DFT results

Task: estimate the r²SCAN on HSE06 geometries result for a vanadium atom occupying a gallium lattice site in β-gallium oxide (charge +1, spin 1/2, on the Ga site with 6 O at a mean 2.00 Å, about Cs symmetry, nucleus: Ga with 4 O at 1.82 to 1.89 Å, 3.34 Å from the atom with the most spin, mean of 2 alike) (remark: the sign means little, as η is near 1).
Answer: nuclear quadrupole coupling constant (NQCC) of gallium-69 23.7 MHz